First-principles data

monoclinic HfO2 [P21/c], Sc on Hf's site next to Ta on Hf's site, in its lowest form at each charge
functional: HSE06
remark: the supercell may bias an open shell's anisotropy; not checked against measurements
dΔE_f/dε for (001) in-plane biaxial strain (positive in tension), q = +1, ε_F = 0 at the VBM: 79 meV/%
dE_f/dε (uniaxial stress ∥ [100], tensile ε > 0, q = +1, E_F = E_VBM): 32 meV/%

α-Al₂O₃, Ca_Al–Y_Al complex, most stable geometry for each charge state
functional: DD-r2SCAN
remark: the supercell may bias an open shell's anisotropy; not checked against measurements
slope of the defect formation energy versus biaxial strain in the (001) plane (tensile positive) for charge state 0: -855 meV/%
dE_f/dε for uniaxial stress ∥ [100] (ε > 0 in tension, q = 0, min. over orientations): -336 meV/%
rate of change of the formation energy with uniaxial-stress tensile strain along [100], q = 0, highest value over orientations: -278 meV/%